Simulation summary

Calculations on SrCrNiP2 (I-4m2, #119) with r2SCAN yield an elastic constant C33 of 104.8 GPa, an elastic constant C44 of 40.14 GPa, a Poisson's ratio (Voigt–Reuss–Hill average) of 0.257, an isotropic aggregate VP of 5.634 km s⁻¹, a polycrystalline transverse sound velocity of 3.223 km s⁻¹ and an elastic Debye temperature θD of 412.8 K.
With r2SCAN, we obtain for the (10-10) surface of RhCo3Pt2 (P-3m1) (4.6 Å film) a N(E) within ~0.2 eV of EF of 0.981 states/eV per atom, a spin polarization around the Fermi energy of -65.19 % and a maximum spin magnetic moment on a single atom of 2.182 μ_B.
Calculations on Ba2Pb2Hf3ZrO12 (P-4m2) with PBEsol yield a maximum zone-centre vibrational frequency of the computational cell of 825.8 cm-1.
Calculations on Ta4CuGa (P4/mcc, #124) with EV93 yield a N(E) within ~0.4 eV of EF of 0.719 states/eV per atom.
Calculations on the (001) surface of Cu3Nb2O8 (P-1, #2) (slab thickness = 17.3 Å) with r2SCAN (remark: not the ground state) yield a mean nearest-neighbor separation of 1.889 Å, a geometric slab thickness excluding atomic radii of 17.40 Å and a closest atom–atom distance of 1.814 Å.
With HSE06, we obtain for As replacing N (AsN) (next to 1 Ge and 3 Si) in ZrGe2Si3N8 (Imm2, #44) (site fraction 1/16) a calculated largest spacing between adjacent energy levels near the Fermi level of 1.184 eV and a calculated energy gap between occupied and unoccupied states of 1.184 eV.
With r2SCAN, we obtain for the (11-20) surface of silver aluminum sulfide (R-3m, #166) (slab thickness = 12.3 Å) a calculated direct gap Eg,dir of 2.299 eV. Experiment gives bulk AgAlS2 (chalcopyrite, I-42d) a band gap of 3.13 eV.
Calculations on the (0001) surface of CoNi2Al2 (R-3m) (9.7 Å film) with HSE06 yield a net spin moment of 0.36 μB/atom.
Calculations on In2SiS (P-4m2, #115) with PET-OMAD-S+D3(BJ) (machine-learned potential) yield a B0 of 54 GPa.
Calculations on the (110) surface of Ca3SnSe4 (P4/mmm, #123) (slab thickness = 11.8 Å) with LDA yield a valence band maximum below the vacuum level of 4.32 eV.
With GFN1-xTB (tight binding), we obtain for Al4GaNP4 (Imm2) an average volume per atom of 19.7 Å³ per atom.
Calculations on Sb replacing Sn (SbSn) (site 5 of 7) in Sn7Ge6Si3 (P3m1, #156) (site fraction 1/21) with HSE06 yield a N(E) within ~0.4 eV of EF of 0.147 states/eV per atom.
With HISS, we obtain for CaLa2RhS2O4 (P-1, #2) a maximum spin magnetic moment on a single atom of 0.731 μ_B.
Calculations on ZrHf2Se3S3 (Cm, #8) with r2SCAN+D3(BJ) yield a B0 of 36 GPa.
Calculations on a (001) film of BaCaSn (about 10 Å thick, with Sr for the outermost Ba) with PBEsol yield a mean nearest-neighbor separation of 3.245 Å, a distance between the outermost atomic planes of 7.699 Å and a distance from a substituent to the closest unsubstituted atom of the slab of 3.351 Å.
With r2SCAN, we obtain for the (10-10) surface of Ti3Cu4Si2 (P-62m, #189) (slab thickness = 20.9 Å) an E_surf of 2.34 J/m2.
With r2SCAN, we obtain for a neutral Se vacancy (3-fold site) in a sheet of YHSe2 (32-atom cell) (remark: doubtful) an E_vac − E_CBM of 4.11 eV.
Calculations on a neutral Rb vacancy (14-fold site) in Rb3As2 (C2/c) (30-atom cell, As-rich) with HSE06 (remark: doubtful: it includes the strain energy of another functional's geometry) yield a formation energy E_f of 0.29 eV.
With DD-RSH-CAM, we obtain for neutral Li at an interstitial site (Li_i) in Sr4P2ClBr (P2/m, #10) (supercell size: 32 atoms) a calculated energy gap between occupied and unoccupied states of 0.000 eV.
With r2SCAN+SOC, we obtain for the (110) surface of molybdenum diarsenide (Cmc21, #36) (slab thickness = 9.3 Å) a N(E) within ~0.2 eV of EF of 0.599 states/eV per atom.
Calculations on the (101) surface of Cr3B2 (P4/mbm) (5.1 Å film) with PBEsol (remark: doubtful) yield a net spin moment of 0.09 μB/atom.
With LDA, we obtain for the (001) surface of BaCuAs (P213, #198) (slab thickness = 16.5 Å) (remark: doubtful: it includes the strain energy of another functional's geometry) an E_surf of 0.76 J/m2.
Calculations on the (11-20) surface of HfZr2N (R-3m, #166) (slab thickness = 6.4 Å) with HSE06 yield a N(E) within ~0.2 eV of EF of 0.682 states/eV per atom.
With HSE06, we obtain for Cd3HgS2Se2 (R3m) a ΔEf of -0.63 eV atom⁻¹.